Computed values

GGA-PBE predicts that a (100) slab of tetragonal zinc oxide (ZnO) (P42/mnm, No. 136) (thickness t = 11.2 Å) has an IP of 5.68 eV. Experiment gives ZnO (P63mc) an ionisation energy of 7.82 eV (photoemission threshold).